Relaxed structures from a DFT study of As on N's site at the perfect basal screw dislocation in GaN (P63mc)

They can include metastable forms and reference structures, such as a clean host or a free molecule. Learned potentials proposed many of the starting structures, and made any amorphous part.

The defect in the dipole's cell (AsGa288N287, charge +2), relaxed in r2SCAN:
576
Lattice="16.6421 -15.5336 1.5917 16.5744 15.5336 -1.592 0 0 12.7345" pbc="T T T"
Ga 10.366 8.087 -0.659
N 23.27 7.45 -0.648
Ga 23.259 5.516 -0.526
N 12.207 7.463 -0.495
Ga 21.427 8.102 -0.494
N 21.439 10.048 -0.482
Ga 12.217 10.665 -0.511
N 21.426 4.877 -0.378
Ga 12.22 5.507 -0.429
N 17.741 7.459 -0.402
Ga 15.901 8.093 -0.405
N 15.906 10.043 -0.416
Ga 17.747 10.679 -0.397
N 15.904 4.868 -0.317
Ga 17.737 5.511 -0.317
N 17.747 12.629 -0.323
Ga 15.915 13.261 -0.305
N 12.204 2.268 -0.189
Ga 21.339 2.936 -0.195
N 17.72 2.275 -0.135
Ga 15.885 2.918 -0.149
N 15.919 -0.317 0.131
Ga 17.742 0.326 0.098
N 21.411 -0.331 0.181
Ga 12.235 0.322 0.181
Ga 23.198 0.327 0.241
N 3.871 2.276 0.211
N 17.758 -2.905 0.306
Ga 15.918 -2.266 0.295
Ga 29.822 2.938 0.286
N 12.241 -2.918 0.397
Ga 21.436 -2.286 0.388
N 10.427 -0.321 0.383
Ga 12.241 -4.861 0.507
Ga 10.411 -2.263 0.545
Ga 23.295 -4.864 0.619
N 23.281 -2.904 0.576
N 25.987 2.245 0.555
Ga 7.615 2.905 0.555
N 7.615 4.857 0.6
N 10.401 -5.502 0.679
Ga 26.035 5.521 0.745
N 27.012 -5.485 0.882
N 9.433 7.449 0.923
Ga 24.197 8.103 0.926
Ga 6.702 -4.839 0.959
N 6.695 -2.889 0.977
Ga 27.037 -2.296 0.997
N 24.212 4.862 1.045
Ga 9.445 5.492 0.951
N 20.503 7.464 1.112
Ga 13.141 8.079 1.106
N 13.149 10.028 1.08
Ga 20.509 10.684 1.125
N 28.864 -2.918 1.18
Ga 4.86 -2.266 1.183
N 27.08 -0.358 1.188
N 9.396 2.254 1.238
Ga 24.187 2.922 1.151
N 13.147 4.866 1.189
Ga 20.491 5.522 1.215
N 14.981 7.454 1.187
Ga 18.661 8.098 1.185
N 18.669 10.045 1.188
Ga 14.989 10.667 1.18
Ga 6.652 0.354 1.32
N 18.661 4.872 1.283
Ga 14.982 5.503 1.262
N 14.996 12.617 1.268
Ga 18.671 13.266 1.28
N 4.845 -0.317 1.395
Ga 28.88 0.316 1.424
N 20.445 2.27 1.415
Ga 13.131 2.917 1.393
Ga 18.619 2.924 1.445
N 32.571 -0.323 1.46
Ga 1.179 0.327 1.486
N 14.965 2.274 1.458
N 18.661 -0.321 1.718
Ga 14.987 0.324 1.705
Ga 20.472 0.329 1.724
N 15.045 -13.263 1.76
Ga 18.695 -12.611 1.761
N 13.167 -0.321 1.788
N 28.813 2.26 1.829
Ga 4.805 2.926 1.841
N 18.7 -10.662 1.92
N 15 -2.909 1.903
Ga 18.67 -2.273 1.892
N 24.295 -0.321 1.935
N 13.195 -10.66 2.046
Ga 15.037 -10.017 1.952
Ga 20.538 -10.024 1.996
N 15.009 -8.075 2.008
Ga 18.691 -7.442 2.007
N 18.687 -5.493 1.991
Ga 15.004 -4.856 2
Ga 20.524 -4.867 2.049
N 20.51 -2.912 1.976
Ga 13.163 -2.268 1.96
Ga 9.446 0.325 1.966
N 6.6 2.247 2.023
N 20.531 -8.076 2.082
Ga 13.171 -7.439 2.094
N 13.166 -5.497 2.095
Ga 26.996 2.907 2.132
N 24.231 -5.51 2.228
N 9.463 -2.905 2.18
Ga 24.234 -2.288 2.166
Ga 6.665 5.483 2.183
N 9.461 -8.08 2.29
Ga 24.23 -7.466 2.275
Ga 9.472 -4.851 2.284
N 26.991 4.842 2.28
N 7.633 -5.486 2.531
Ga 26.068 -4.897 2.463
N 26.053 -2.947 2.516
N 23.268 7.45 2.537
Ga 10.369 8.073 2.531
Ga 7.642 -2.25 2.559
N 10.389 4.859 2.586
Ga 23.259 5.506 2.643
Ga 26.05 0.284 2.698
N 12.211 7.454 2.695
Ga 21.428 8.102 2.691
N 21.437 10.049 2.703
Ga 12.231 10.634 2.671
N 3.931 -2.901 2.774
Ga 29.811 -2.287 2.797
N 7.689 -0.307 2.765
N 23.193 2.244 2.801
Ga 10.379 2.913 2.827
N 21.426 4.874 2.802
Ga 12.222 5.501 2.759
N 17.742 7.458 2.784
Ga 15.901 8.088 2.782
N 15.907 10.038 2.774
Ga 17.747 10.678 2.789
N 15.903 4.866 2.87
Ga 17.735 5.511 2.868
N 17.749 12.627 2.864
Ga 15.917 13.258 2.879
N 29.836 -0.336 2.97
Ga 3.919 0.34 3.036
N 12.205 2.269 2.998
Ga 15.879 2.917 3.039
Ga 21.381 2.929 2.958
N 2.096 -0.319 3.053
Ga 31.653 0.318 3.064
N 17.711 2.273 3.054
N 17.781 -13.261 3.336
N 15.907 -0.319 3.315
N 21.429 -0.33 3.346
Ga 17.726 0.325 3.282
Ga 15.963 -12.614 3.363
Ga 12.237 0.323 3.366
Ga 23.225 0.336 3.364
N 3.878 2.275 3.396
Ga 29.762 2.906 3.424
N 15.946 -10.668 3.528
Ga 17.785 -10.024 3.522
N 17.752 -2.909 3.49
Ga 15.914 -2.268 3.479
N 21.465 -10.658 3.59
N 17.769 -8.076 3.595
Ga 15.931 -7.44 3.6
N 15.924 -5.494 3.594
Ga 17.761 -4.858 3.575
N 12.242 -2.918 3.582
Ga 21.433 -2.287 3.561
N 10.428 -0.32 3.568
Ga 12.257 -10.028 3.661
N 12.235 -8.087 3.692
Ga 21.459 -7.455 3.687
N 21.455 -5.502 3.656
Ga 12.241 -4.861 3.693
N 23.273 -2.92 3.734
Ga 10.411 -2.263 3.729
N 25.977 2.166 3.687
Ga 7.615 2.906 3.742
Ga 23.29 -4.881 3.791
N 7.615 4.859 3.788
N 23.299 -8.095 3.85
Ga 10.399 -7.442 3.866
N 10.401 -5.498 3.867
Ga 26.042 5.48 3.909
N 27.018 -5.502 4.077
Ga 6.701 -4.839 4.145
Ga 27.056 -2.392 4.107
N 27.141 -0.447 4.13
Ga 9.446 5.493 4.139
N 9.433 7.452 4.114
Ga 24.202 8.096 4.105
N 6.694 -2.889 4.162
N 24.211 4.842 4.22
Ga 24.187 2.895 4.286
N 20.502 7.462 4.296
Ga 13.141 8.078 4.298
N 13.147 10.028 4.278
Ga 20.507 10.685 4.31
N 28.884 -2.954 4.355
Ga 4.859 -2.267 4.369
N 9.396 2.255 4.424
N 13.147 4.867 4.379
Ga 14.983 5.503 4.45
Ga 20.492 5.518 4.393
N 14.981 7.454 4.375
Ga 18.661 8.097 4.371
N 18.667 10.046 4.376
Ga 14.988 10.666 4.367
Ga 6.652 0.354 4.507
N 18.662 4.87 4.466
N 14.99 12.617 4.454
Ga 18.667 13.267 4.467
N 4.846 -0.318 4.583
N 32.564 -0.325 4.638
Ga 28.904 0.285 4.562
N 14.965 2.274 4.647
N 20.461 2.269 4.578
Ga 13.132 2.918 4.582
Ga 18.631 2.922 4.62
Ga 1.175 0.326 4.667
N 15.016 -13.268 4.93
Ga 18.704 -12.611 4.945
N 18.652 -0.323 4.889
Ga 14.989 0.325 4.894
Ga 20.462 0.328 4.882
N 13.169 -0.32 4.975
N 28.804 2.222 5
Ga 4.806 2.927 5.028
N 18.704 -10.662 5.105
Ga 15.022 -10.03 5.132
N 14.999 -2.91 5.09
Ga 13.163 -2.268 5.146
Ga 18.669 -2.274 5.071
N 24.24 -0.358 5.071
N 13.18 -10.688 5.222
Ga 20.541 -10.024 5.182
N 15.003 -8.084 5.192
Ga 18.691 -7.442 5.192
N 18.685 -5.493 5.175
Ga 15.002 -4.858 5.185
Ga 20.523 -4.869 5.23
N 20.509 -2.917 5.152
Ga 9.447 0.325 5.15
N 6.599 2.248 5.21
N 20.531 -8.076 5.268
Ga 13.165 -7.449 5.276
N 13.165 -5.504 5.279
Ga 24.198 -2.336 5.331
Ga 26.974 2.833 5.251
N 24.233 -5.504 5.409
N 9.463 -2.903 5.364
Ga 6.667 5.491 5.37
N 9.463 -8.107 5.472
Ga 24.232 -7.463 5.459
Ga 9.471 -4.848 5.468
N 26.98 4.783 5.462
Ga 26.069 -4.886 5.648
Ga 26.061 -0.009 5.554
N 7.635 -5.49 5.714
N 26.054 -2.915 5.682
Ga 7.642 -2.25 5.744
N 23.268 7.452 5.716
Ga 10.364 8.093 5.72
N 10.39 4.861 5.772
Ga 23.256 5.511 5.807
Ga 12.219 5.509 5.946
N 12.205 7.465 5.884
Ga 21.428 8.101 5.873
N 21.438 10.048 5.886
Ga 12.22 10.661 5.857
N 3.928 -2.9 5.96
Ga 29.803 -2.295 5.978
N 7.69 -0.307 5.951
N 23.202 2.248 5.979
Ga 10.379 2.915 6.013
N 21.426 4.873 5.983
N 17.742 7.458 5.97
Ga 15.901 8.092 5.969
N 15.903 10.044 5.964
Ga 17.744 10.68 5.975
N 29.819 -0.343 6.147
Ga 21.383 2.929 6.127
N 15.907 4.867 6.057
Ga 17.74 5.509 6.054
N 17.738 12.631 6.05
Ga 15.903 13.262 6.067
N 2.086 -0.317 6.24
Ga 3.912 0.34 6.222
Ga 31.644 0.314 6.24
N 12.204 2.269 6.183
N 17.727 2.273 6.237
Ga 15.889 2.917 6.224
N 17.781 -13.262 6.511
Ga 15.963 -12.616 6.524
N 15.92 -0.317 6.502
N 21.378 -0.337 6.498
Ga 17.744 0.325 6.47
Ga 23.154 0.333 6.496
Ga 12.236 0.324 6.551
N 3.871 2.276 6.58
Ga 29.813 2.916 6.553
N 15.946 -10.671 6.704
Ga 17.783 -10.024 6.702
N 17.759 -2.905 6.677
Ga 15.918 -2.267 6.664
Ga 21.425 -2.288 6.739
N 21.467 -10.655 6.776
Ga 12.243 -10.049 6.834
N 17.769 -8.076 6.779
Ga 15.931 -7.441 6.779
N 15.927 -5.494 6.777
N 21.453 -5.499 6.841
Ga 17.764 -4.856 6.76
N 12.241 -2.918 6.765
N 10.429 -0.32 6.752
N 12.229 -8.102 6.874
Ga 21.458 -7.452 6.873
Ga 12.239 -4.861 6.874
N 23.266 -2.929 6.916
Ga 10.411 -2.262 6.913
Ga 7.614 2.909 6.926
N 23.302 -8.083 7.039
Ga 10.397 -7.447 7.041
N 10.401 -5.503 7.048
Ga 23.289 -4.881 6.979
N 25.945 2.252 6.967
N 7.616 4.861 6.972
Ga 26.04 5.486 7.074
N 27.076 -0.394 7.203
N 27.007 -5.472 7.271
Ga 6.702 -4.843 7.327
N 6.694 -2.892 7.346
Ga 27.03 -2.335 7.309
Ga 9.445 5.5 7.322
N 9.431 7.46 7.297
Ga 24.201 8.088 7.289
N 24.2 4.886 7.403
N 28.858 -2.918 7.542
Ga 24.15 2.97 7.47
N 20.507 7.46 7.48
Ga 13.134 8.101 7.485
N 13.131 10.059 7.469
Ga 20.509 10.684 7.493
Ga 4.86 -2.267 7.552
N 9.395 2.255 7.607
N 13.147 4.869 7.561
Ga 14.98 5.509 7.632
Ga 20.501 5.516 7.577
N 14.972 7.462 7.558
Ga 18.664 8.098 7.554
N 18.669 10.046 7.558
Ga 14.976 10.681 7.553
N 14.962 12.636 7.642
Ga 18.666 13.269 7.649
Ga 28.87 0.31 7.723
Ga 6.651 0.355 7.689
N 18.671 4.869 7.652
N 4.845 -0.317 7.765
N 32.54 -0.32 7.829
N 14.967 2.274 7.828
N 20.486 2.268 7.766
Ga 13.134 2.92 7.763
Ga 18.645 2.919 7.806
Ga 1.16 0.327 7.854
N 15.044 -13.272 8.094
Ga 18.694 -12.612 8.129
N 18.681 -0.316 8.086
N 24.066 -0.346 8.143
Ga 14.992 0.325 8.076
Ga 20.504 0.325 8.085
Ga 25.714 0.548 8.061
N 28.922 2.249 8.129
N 13.171 -0.32 8.158
Ga 4.803 2.929 8.21
N 18.701 -10.663 8.288
Ga 15.028 -10.024 8.307
N 15.001 -2.909 8.273
N 20.521 -2.901 8.346
Ga 13.165 -2.268 8.328
Ga 18.677 -2.268 8.259
Ga 9.446 0.326 8.334
Ga 27.184 2.958 8.314
N 13.187 -10.679 8.391
Ga 20.539 -10.022 8.366
N 15.006 -8.08 8.373
Ga 13.168 -7.445 8.448
Ga 18.693 -7.439 8.375
N 18.691 -5.488 8.36
Ga 15.003 -4.857 8.366
Ga 20.528 -4.858 8.418
N 6.597 2.248 8.391
N 20.531 -8.073 8.454
N 13.166 -5.502 8.458
N 9.463 -2.906 8.547
Ga 24.2 -2.281 8.499
Ga 24.236 -7.442 8.648
N 24.241 -5.474 8.6
N 27.004 4.839 8.64
Ga 6.666 5.495 8.552
N 9.465 -8.106 8.65
Ga 9.471 -4.852 8.651
Ga 26.072 -4.829 8.847
N 7.635 -5.496 8.898
N 26.052 -2.827 8.891
Ga 7.642 -2.25 8.926
N 23.272 7.444 8.91
Ga 10.364 8.102 8.899
N 10.389 4.862 8.953
Ga 23.265 5.504 9.013
Ga 12.191 10.715 9.04
N 3.927 -2.9 9.143
N 7.689 -0.307 9.133
Ga 12.218 5.511 9.126
N 12.201 7.467 9.063
Ga 15.9 8.097 9.148
Ga 21.431 8.099 9.058
N 15.903 10.048 9.14
N 21.44 10.046 9.069
Ga 29.774 -2.255 9.171
N 23.242 2.265 9.205
Ga 10.379 2.916 9.194
N 15.906 4.87 9.237
N 21.435 4.87 9.174
Ga 17.739 5.51 9.234
N 17.74 7.459 9.15
Ga 17.744 10.682 9.156
N 17.737 12.633 9.23
Ga 15.904 13.27 9.247
Ga 21.387 2.925 9.324
N 2.085 -0.315 9.419
N 29.747 -0.297 9.35
Ga 3.911 0.341 9.402
Ga 31.611 0.325 9.429
N 12.204 2.269 9.364
N 17.726 2.275 9.416
Ga 15.889 2.919 9.404
N 17.768 -13.261 9.699
Ga 15.946 -12.617 9.714
N 15.922 -0.316 9.683
N 21.46 -0.311 9.726
Ga 12.236 0.323 9.733
Ga 17.747 0.327 9.652
Ga 15.92 -2.266 9.847
Ga 23.29 0.326 9.777
N 3.869 2.276 9.762
Ga 29.787 2.939 9.79
N 15.941 -10.67 9.886
Ga 17.781 -10.024 9.884
Ga 17.765 -4.853 9.942
N 12.241 -2.919 9.947
N 17.76 -2.903 9.86
Ga 21.446 -2.268 9.935
N 10.428 -0.321 9.934
N 21.467 -10.653 9.958
Ga 12.279 -10.011 10.012
N 17.769 -8.075 9.961
Ga 15.932 -7.437 9.962
N 15.928 -5.491 9.959
N 21.466 -5.485 10.025
N 12.239 -8.08 10.055
Ga 21.463 -7.442 10.056
Ga 12.24 -4.862 10.056
N 23.294 -2.876 10.115
Ga 10.411 -2.263 10.095
As 26.183 1.536 10.108
Ga 7.614 2.907 10.106
N 23.303 -8.078 10.219
Ga 10.397 -7.449 10.224
N 10.401 -5.505 10.231
Ga 23.298 -4.844 10.169
N 7.615 4.859 10.152
Ga 26.054 5.482 10.274
N 27.004 -5.465 10.444
Ga 6.703 -4.843 10.51
N 6.695 -2.892 10.528
Ga 26.968 -2.141 10.514
Ga 9.443 5.498 10.501
N 9.429 7.457 10.474
Ga 24.204 8.097 10.474
N 24.226 4.822 10.609
N 13.133 10.063 10.624
N 28.796 -2.832 10.729
Ga 4.86 -2.267 10.734
N 13.147 4.868 10.74
N 14.972 7.464 10.738
N 20.504 7.461 10.662
Ga 13.134 8.103 10.655
Ga 18.662 8.098 10.735
N 18.67 10.046 10.738
Ga 14.98 10.68 10.731
Ga 20.509 10.684 10.675
N 9.395 2.254 10.789
Ga 24.004 2.914 10.822
N 18.666 4.871 10.834
Ga 14.98 5.51 10.812
Ga 20.495 5.517 10.762
N 14.974 12.632 10.819
Ga 18.668 13.269 10.829
N 4.845 -0.317 10.945
N 27.06 -0.036 10.88
Ga 6.651 0.355 10.871
Ga 13.133 2.919 10.944
N 32.539 -0.312 11.002
Ga 1.161 0.329 11.032
Ga 28.934 0.392 11.02
N 14.967 2.274 11.008
N 20.473 2.275 10.955
Ga 18.636 2.922 10.988
N 15.019 -13.262 11.3
Ga 18.692 -12.611 11.311
N 13.171 -0.321 11.339
N 18.679 -0.316 11.265
Ga 14.992 0.324 11.257
Ga 20.498 0.333 11.267
Ga 18.679 -2.268 11.442
N 28.877 2.327 11.423
Ga 4.802 2.927 11.392
N 18.7 -10.661 11.47
Ga 15.035 -10.02 11.494
Ga 20.538 -10.021 11.547
N 18.691 -5.489 11.541
Ga 15.005 -4.854 11.55
N 15.001 -2.908 11.454
N 20.522 -2.904 11.526
Ga 13.164 -2.269 11.511
Ga 9.445 0.325 11.516
N 13.189 -10.661 11.578
N 15.009 -8.077 11.557
N 20.532 -8.071 11.633
Ga 13.174 -7.435 11.637
Ga 18.692 -7.439 11.557
N 13.168 -5.495 11.643
Ga 20.528 -4.859 11.6
N 24.271 -0.32 11.553
N 6.597 2.248 11.573
N 9.463 -2.905 11.73
Ga 24.22 -2.262 11.734
Ga 6.665 5.489 11.731
N 9.465 -8.11 11.835
Ga 24.236 -7.44 11.829
N 24.244 -5.472 11.782
Ga 9.472 -4.849 11.834
N 27.01 4.899 11.849
Ga 27.111 3.015 11.875
Ga 26.079 -4.823 12.016
N 7.636 -5.491 12.082
N 26.073 -2.838 12.073
Ga 7.642 -2.25 12.109
N 10.39 4.86 12.133
N 3.929 -2.9 12.324
N 7.688 -0.307 12.315
Ga 29.786 -2.258 12.356
N 23.146 2.247 12.437
Ga 10.379 2.914 12.376
Ga 25.982 0.31 12.51
N 2.088 -0.315 12.597
N 29.825 -0.31 12.56
Ga 3.914 0.341 12.584
Ga 31.654 0.324 12.631
N 17.771 -13.259 12.882
Ga 15.952 -12.613 12.905
N 15.942 -10.666 13.074
N 21.465 -10.655 13.14
Ga 17.783 -10.023 13.069
N 17.77 -8.075 13.144
Ga 15.933 -7.436 13.147
N 15.927 -5.491 13.143
Ga 17.764 -4.855 13.125
Ga 12.29 -10.006 13.206
N 12.244 -8.074 13.241
Ga 21.46 -7.448 13.238
N 21.46 -5.493 13.207
N 23.3 -8.087 13.396
Ga 10.4 -7.446 13.409
